## Ca4Al2Si2O11 in C2
HSE06 results
theoretical band gap: 6.6 eV

## BaZn2Si2O7 in Cmcm
DD-r2SCANH with spin-orbit coupling results
theoretical band gap: 7.2 eV

## chalcopyrite cadmium tin phosphide
r2SCANh results
theoretical band gap: 1.3 eV
measured: band gap 1.17 eV (chalcopyrite, 298 K, direct)

## NaSrVF6 in P212121
r2SCAN+U results
theoretical band gap: 1.9 eV